DFT results

At the r2SCAN+rVV10 level, a surface Ru atom (bonded to 6 Al and 4 Ru, and to 2 C and Co of the adsorbate; 0.2 Å above the adsorbate-free surface's top heavy atom; one of 2 alike) beside intact adsorbed CoCp2 on bare, unpassivated (110) RuAl (surface coverage 1.00 nm⁻²) (remark: partly dissociated, with a bond stretched by over 18%; may be in another magnetic state; at best metastable, as a reacted form is lower) shows a min. Ru-Al bond distance of 2.58 Å, a max. Ru-Al bond distance of 2.75 Å, a shortest Ru–Ru bond length of 2.92 Å, a longest Ru-Ru bond distance of 3.15 Å, a shortest surface–adsorbate Ru–C distance of 2.18 Å and a d_max(Ru–C) to the adsorbate of 2.53 Å.